Calculated properties

Ir5Mn [P2/m] / r²SCAN+rVV10 / E_f: -0.16 eV atom⁻¹
cubic CdTe, carriers: both / PBEsol, with HSE06's band energies / ambipolar carrier mobility: 183.5 cm²/(V s)
Zr2Ge [I4/mcm] / r²SCAN / elastic shear modulus: 90 GPa / Young's modulus (Y): 219 GPa
CuGd2RbS4 [Cmcm] / r²SCAN / elastic shear modulus: 33 GPa / Young's modulus (Y): 82 GPa